First-principles data

r2SCAN gives O at the coincidence interface of Ir(111) with β-Si3N4(0001) (substituting for Ir 0.2 Å from the interface plane, one solute atom per 1.60 nm², matched at 25:3 surface cells, rotated by 30°, Si3N4 strained by 3.2% and 3.2%) (remark: not checked against measurements; an idealized interface, with no sites tried inside the Si3N4; the solute relaxes over 1 Å off that site) a segregation energy from a substitutional site in bulk Ir (negative if bound) of -3.53 eV.